Calculated properties

According to r²SCAN, the Sc3C2(100) surface (C2/m) has a work function of 3.36 eV. At the r²SCAN level, the (111) surface of Cr3B2 (Cmmm) shows a work function of 4.98 eV. At the r²SCAN level, the Ni2PtSi6(13-3) surface (C2/c) (NSP calculation) shows a work function of 4.76 eV. According to r2SCAN+rVV10, the Zr3C2(0001) surface (R-3m) has a work function of 4.62 eV. At the r²SCAN level, the (210) surface of Co2SiP (P21/c) (no spin) shows a work function of 4.92 eV. According to GGA-PBEsol, the Ti2Al3(001) surface (C2/m) has a work function of 4.50 eV. At the r²SCAN level, the Rh2PtGe3(011) surface (Pnma) shows a work function of 4.53 eV. At the r²SCAN level, the (201) surface of SrCuGa (P213) shows a work function of 3.22 eV. According to r²SCAN, the WMoC(11-2) surface (P2_1/c) has a work function of 4.08 eV. According to r²SCAN, the NbMo2O6(100) surface (P4_2/mnm) has a work function of 5.38 eV. At the r²SCAN level, the (211) surface of FeOs (Pm-3m) shows a work function of 4.70 eV. According to r²SCAN, the (100) surface of Os2TaIn (Fm-3m) has a work function of 4.77 eV.